Formula  System  Method  Remark  Result
amorphous In2O3  O atom (bonded to 4 In at 2.10 to 2.22 Å), defect-free, quenched sample 5  HSE06 on r²SCAN geometries  such values missed their lab check; a learned potential made the glass  electric quadrupole coupling constant C_Q of the O-17 nucleus -1.25 MHz
amorphous In-Zn-O with In:Zn = 1:2  O atom (bonded to 2 In and 2 Zn; 2.77 Å from the defect) at interstitial H (charge +1; as a hydroxyl; nearest metals Zn at 2.4 Å, Zn at 2.5 Å, In at 2.7 Å, In at 2.7 Å and Zn at 3.0 Å)  LAK on r²SCAN geometries  such values missed their lab check; a learned potential made the glass  electric quadrupole coupling constant C_Q of the O-17 nucleus -3.46 MHz
amorphous Ga2O3  O atom (of a hydroxyl; neighbours Ga at 1.85 Å (which has 5 O), Ga at 2.01 Å (6 O); H at 1.003 Å; 1.0 Å from the defect) at interstitial H (charge -1; as a hydroxyl; nearest metals Ga at 2.4 Å, Ga at 2.5 Å, Ga at 2.7 Å, Ga at 3.3 Å and Ga at 3.3 Å)  HSE06 on r²SCAN geometries  such values missed their lab check; a learned potential made the glass; metals trap two of the electrons; includes a lasting rearrangement of the glass; the sign means little, as η is near 1  electric quadrupole coupling constant C_Q of the O-17 nucleus 5.38 MHz; electric field gradient asymmetry parameter 0.90
amorphous mixed oxide of indium, gallium and zinc in the atomic proportions 5:1:6  O atom (bonded to 1 Ga and 2 Zn; 3.44 Å from the defect) at interstitial H (charge -1; as a hydroxyl; nearest metals Zn at 2.4 Å, Zn at 2.4 Å, In at 2.6 Å, In at 2.7 Å and Ga at 3.1 Å)  LAK on r²SCAN geometries  such values missed their lab check; a learned potential made the glass; it may ionize in a larger cell; metals trap two of the electrons, and in HSE06 such forms are almost never as stable as charge +1  electric quadrupole coupling constant C_Q of the O-17 nucleus 3.09 MHz
amorphous Ga-Zn-O with Ga:Zn = 5:1  O atom (bonded to 3 Ga; 3.17 Å from the defect) at an O vacancy holding one H (charge -1; as H on metal; the missing O was bonded to 3 Ga; nearest metals Ga at 1.8 Å, Ga at 1.8 Å, Ga at 1.9 Å, Zn at 3.6 Å and Ga at 3.6 Å)  LAK on r²SCAN geometries  such values missed their lab check; a learned potential made the glass; metals trap two of the electrons  electric quadrupole coupling constant C_Q of the O-17 nucleus 4.99 MHz
amorphous Ga-Zn-O with Ga:Zn = 1:5  O atom (bonded to 1 Ga and 3 Zn; 2.59 Å from the defect) at an O vacancy holding one H (charge -1; as H on metal; the missing O was bonded to 4 Zn; nearest metals Zn at 1.6 Å, Zn at 1.7 Å, Zn at 1.7 Å, Zn at 2.2 Å and Zn at 3.5 Å)  r2SCAN  such values missed their lab check; a learned potential made the glass; metals trap two of the electrons, and in HSE06 such forms are almost never as stable as charge +1  electric quadrupole coupling constant C_Q of the O-17 nucleus -3.13 MHz; electric field gradient asymmetry parameter 0.41
amorphous Ga-Zn oxide (Ga:Zn = 1:2)  O atom (bonded to 1 Ga and 2 Zn at 1.83 to 1.96 Å), defect-free, quenched sample 4  HSE06 on r²SCAN geometries  such values missed their lab check; a learned potential made the glass  electric quadrupole coupling constant C_Q of the O-17 nucleus 4.69 MHz
amorphous In-Ga-O with In:Ga = 1:5  O atom (bonded to 3 Ga at 1.83 to 1.94 Å), quenched, defect-free, sample ID 8  r2SCAN  such values missed their lab check; a learned potential made the glass  electric quadrupole coupling constant C_Q of the O-17 nucleus 4.40 MHz; electric field gradient asymmetry parameter 0.57
amorphous In-Ga-Zn oxide (In:Ga:Zn = 1:3:6)  O atom (bonded to 2 Ga and 1 Zn; 2.46 Å from the defect) at an O vacancy holding two H (charge 0; as two H on metals; the missing O was bonded to 1 Ga and 3 Zn; nearest metals Ga at 1.6 Å, Zn at 2.1 Å, Zn at 2.2 Å, Zn at 2.7 Å and Zn at 3.4 Å)  LAK on r²SCAN geometries  such values missed their lab check; a learned potential made the glass  electric quadrupole coupling constant C_Q of the O-17 nucleus 4.41 MHz
amorphous In-Zn oxide (In:Zn = 2:1)  O atom (bonded to 3 In and 1 Zn at 2.12 to 2.30 Å), defect-free, quenched sample 6  r2SCAN  such values missed their lab check; a learned potential made the glass  electric quadrupole coupling constant C_Q of the O-17 nucleus 2.12 MHz; electric field gradient asymmetry parameter 0.38
amorphous Ga-Zn-O with Ga:Zn = 1:1  O atom (bonded to 2 Ga and 1 Zn at 1.86 to 1.87 Å), quenched, defect-free, sample ID 6  HSE06 on r²SCAN geometries  such values missed their lab check; a learned potential made the glass  electric quadrupole coupling constant C_Q of the O-17 nucleus 5.42 MHz
amorphous In-Ga-O with In:Ga = 2:1  O atom (bonded to 3 In; 3.96 Å from the defect) at an O vacancy (charge 0; the missing O was bonded to 1 In and 2 Ga; nearest metals Ga at 1.7 Å, Ga at 2.0 Å, In at 2.4 Å, In at 2.9 Å and Ga at 3.7 Å)  LAK on r²SCAN geometries  such values missed their lab check; a learned potential made the glass; it may ionize in a larger cell  electric quadrupole coupling constant C_Q of the O-17 nucleus 3.61 MHz